First-principles data

compound; symmetry; system; functional; remark; ZPL (h⁺ capture at q = 0) [eV]; relaxation energy for hole capture in charge state 0 [eV]; mean phonon energy of the q → q + 1 hole-capture transition with q = 0 [meV]; HR factor S, lower limit (h⁺ capture, charge state 0); ΔEb (classical, nonradiative hole capture, q = 0) [eV]; Eem (radiative h⁺ capture, initial charge 0) [eV]
ordered Ga0.875Al0.125P; F-43m, cubic; P vacancy, Wyckoff position 16e at (0.88, 0.88, 0.88); r2SCAN with HSE06 band edges; further charges may be stable; 1.23; 0.38; 21; 17.8; 0.48; 0.85